DFT results

V_O + N near the interface of a-HfO<sub>2</sub> on a-SiO<sub>2</sub>, 2.7 Å into the amorphous HfO2 from interface 1
functional: HSE
remark: one site in one model; includes a wider rearrangement of the stack; this method missed its lab check
transition level above valence band of amorphous HfO2 (+3/+1): 1.61 eV

oxygen vacancy with 2 incorporated hydrogen atoms near the interface of amorphous HfO<sub>2</sub> on amorphous Al<sub>2</sub>O<sub>3</sub>, 0.1 Å into the amorphous Al2O3 from interface 1
functional: r²SCAN
remark: one site in one model; a metastable level in HSE06; a nearby site is lower; a lower state of another sort isn't counted; the same calculation in HSE06 missed its lab check
transition level above valence band of amorphous HfO2 (+2/+1): 3.94 eV